| Crystal | System | Functional | Remark | Core-level Hf 4f7/2 binding energy (from the vacuum level of the adsorbate-free surface, calibrated to one measured line) [eV] |
|---|---|---|---|---|
| low-cristobalite SiO$_2$ (101) facet terminated by single silanols at 4.9/nm² | Hf atom (in C7H12HfNO; bonded to O, N and 5 C, and to O of the surface) of the adsorbed product of the step O-Hf(C5H5)(NMe2)2* + H2O → O-Hf(C5H5)(NMe2)(OH)* + HNMe2 (earlier: HfCp(NMe2)3 binds at O-H and loses NMe2 as HNMe2), at a coverage of 0.61/nm² | PBEsol ΔSCF on r²SCAN+rVV10 geometries | its lab check passed, but had no case like this; its calibration, in a metal, may not carry over; the product may have lower forms; less sure for a transition metal in a compound | 21.46 |
| a-HfO$_2$ (6.7 OH/nm²) | surface Hf atom (bonded to 6 O, and to C of the adsorbate; 3.2 Å below the adsorbate-free surface's top heavy atom) beside intact adsorbed 1,3-dimethylimidazol-2-ylidene, at a coverage of 0.84/nm² | r²SCAN ΔSCF on r²SCAN+rVV10 geometries | its lab check passed, but had no case like this; one small patch, and a learned potential made the glass; its calibration, in a metal, may not carry over; less sure for a transition metal in a compound | 20.66 |
| amorphous Si3N4 with 4.3 NH2 and 4.3 NH per nm² | Hf atom (in C6H18HfN3; bonded to 3 N, and to 2 N of the surface) of the adsorbed product of the step N-H* + Hf(NMe2)4 → N-Hf(NMe2)3* + HNMe2, coverage 0.86 per nm² | r²SCAN ΔSCF on r²SCAN+rVV10 geometries | its lab check passed, but had no case like this; one small patch, and a learned potential made the glass; the surface is metastable, as it has a lower form; its calibration, in a metal, may not carry over; the product may have lower forms; less sure for a transition metal in a compound | 19.77 |